Nb$_8$Re (space group I4/mmm, no. 139) | WC | calculated band gap 0.0 eV
Zr$_{10}$CrW (space group P$\bar{1}$, no. 2), (001)-plane biaxial strain: +0.8% | HISS | calculated band gap 0.0 eV
tellurium (space group Pm$\bar{3}$m, no. 221) | HSE03 | calculated band gap 0.0 eV [measured: Te (P3121): band gap 0.34 eV (300 K)]
HfAu$_4$Ag (space group C2/m, no. 12) | PBEsol | calculated band gap 0.0 eV
beta-Y$_2$NCl$_3$ (space group C2/m, no. 12), +1.2% [010] uniaxial strain | LDA | calculated band gap 1.9 eV
Co3Ni3GeSi5 (space group Pmm2), -1.5% biaxial strain in the (001) plane | LDA | calculated band gap 0.0 eV
Ba$_5$ZnCd$_5$ (space group Amm2, no. 38) | HSE06 | calculated band gap 0.0 eV
α-Bi$_2$SeO$_5$, (010)-plane biaxial strain: +3% | HSE06+D3(BJ) | calculated band gap 4.3 eV